Computed values

r²SCAN+rVV10 shifted to the HSE06 gap gives rhombohedral Cs3Tl3PbBr8 [R-3m, no. 166] a zero-frequency electronic refractive index of 1.86, a high-frequency dielectric constant of 3.47, a refractive index at 589 nm of 1.92, a static electronic birefringence of 0.014, a birefringence at 589 nm of 0.018 and an Abbe number of 20.